Computed values

With r²SCAN, we obtain for Hf2GaGe (P21/m) a C46 of 33.3 GPa.

With r²SCAN+U, we obtain for MgNi2TeO6 (P21/c) a C46 of -2.7 GPa.

With r²SCAN, we obtain for MgCu2Ga4 (C2/m) (remark: elastically unstable) a C11 of 134 GPa, a C12 of 56.3 GPa, a C13 of 69.5 GPa, a C22 of 112 GPa, a C23 of 64.2 GPa and a C33 of 97.3 GPa.

With r²SCAN+U, we obtain for LaCoF7 (P21/c) a C11 of 102 GPa, a C12 of 29.9 GPa, a C13 of 47.4 GPa, a C22 of 40.6 GPa, a C23 of 31.6 GPa and a C33 of 81.4 GPa.

With r²SCAN+rVV10, we obtain for AmS2Cl2 (C2/m) a C11 of 30.7 GPa, a C12 of 19.5 GPa, a C13 of 4.7 GPa, a C22 of 38.4 GPa, a C23 of 12.9 GPa and a C33 of 23.9 GPa.

Calculations on La5Ga2Te2 (Cmce) with r²SCAN+rVV10 yield a C11 of 91.7 GPa, a C12 of 32.2 GPa, a C13 of 31.9 GPa, a C22 of 86.5 GPa, a C23 of 37.4 GPa and a C33 of 84.0 GPa.

With r²SCAN, we obtain for La6RuRh2Ir (R3) a C11 of 73.2 GPa, a C12 of 42.7 GPa, a C13 of 42.9 GPa, a C33 of 76.7 GPa, a C44 of 21.1 GPa and a C14 of -0.5 GPa.

With r²SCAN, we obtain for alpha-europium(II) metaborate a C11 of 185 GPa, a C12 of 69.4 GPa, a C13 of 59.3 GPa, a C22 of 264 GPa, a C23 of 30.3 GPa and a C33 of 66.3 GPa.

Calculations on TbMnSi (Pnma) with r²SCAN yield a C44 of 79.2 GPa, a C55 of 44.5 GPa and a C66 of 80.8 GPa.

With r²SCAN+rVV10, we obtain for C14H8N2O2 (P21/c) a C44 of 6.5 GPa, a C55 of 4.3 GPa, a C66 of 16.4 GPa, a C15 of -0.7 GPa, a C25 of 0.2 GPa and a C35 of 0.9 GPa.

With r²SCAN+rVV10, we obtain for Ba3Al2Se6 (C2/c) a C44 of 13.3 GPa, a C55 of 18.1 GPa, a C66 of 15.8 GPa, a C15 of -1.1 GPa, a C25 of 0.6 GPa and a C35 of -2.0 GPa.

Calculations on C30H24CoN8O10 (P-1) with r²SCAN+rVV10 yield a C45 of -18.2 GPa, a C46 of -17.2 GPa and a C56 of 18.0 GPa.